Calculated properties

Formula  Space group  System  Method  μ(Ti) in the lowest-energy state [Bohr magnetons]
cubic silver  #225  vacancy-mediated titanium diffusion, replacing silver, with a silver-site vacancy as its partner  PBEsol on r2SCAN geometries  0